Conduction-band electrons in Bi3SeS3 (No. 11) was studied in HSE06+SOC, where its thermopower at 300 K for a doping level of 1e+18 cm⁻³ equals -2 μV K⁻¹, its thermopower at 300 K for a doping level of 1e+19 cm⁻³ equals -2 μV K⁻¹, its thermopower at 300 K for a doping level of 1e+20 cm⁻³ equals -1 μV K⁻¹ and its thermopower at 300 K for a doping level of 1e+21 cm⁻³ equals 2 μV K⁻¹.
Conduction-band electrons in MoO2F2 (No. 26) was studied in HSE06+SOC, where its thermopower at 300 K for a doping level of 1e+18 cm⁻³ equals -609 μV K⁻¹, its thermopower at 300 K for a doping level of 1e+19 cm⁻³ equals -411 μV K⁻¹, its thermopower at 300 K for a doping level of 1e+20 cm⁻³ equals -215 μV K⁻¹ and its thermopower at 300 K for a doping level of 1e+21 cm⁻³ equals -44 μV K⁻¹.